Calculated properties

crystal & symmetry & case & method & density of states within about 0.4 eV of the Fermi level [states/eV per atom] \\
\hline
AlCu$_2$AuS$_4$ & I$\bar{4}$2m & S$_{Au}^{0}$, 32-atom cell & r2SCAN+SOC & 0.588 \\
Sr5Si2Bi & I4/mcm & neutral Bi vacancy, 32-atom cell & SCAN & 0.345 \\